a Si dangling bond (backed by three O) near the interface of SiO2 on Si(001), 3.1 Å into the amorphous SiO2 from interface 1, total charge 0, reaction: Si-Cl + H2O → Si-OH + HCl | r2SCAN+rVV10 (remark: one path at one site in one model; the products have a lower arrangement; not checked against measurements) | energy of the final state relative to the neutral passivated site alone and H2O in the gas -0.57 eV